Computed values

Calculations on GeZrO4 (Cmmm) with PBEsol yield a G_H of 107.7 GPa, an aggregate Young's modulus Y (VRH) of 277.4 GPa, a ν (Hill average) of 0.288, a speed of sound (longitudinal, polycrystalline) of 7.978 km/s and a polycrystalline shear wave velocity of 4.354 km/s.

With PBE, we obtain for rock-salt thallium iodide a mean high-frequency relative permittivity of 5.512. Measurements on TlI (Cmcm) find an electronic permittivity of 7.7 (square of refractive index, labelled sodium D line).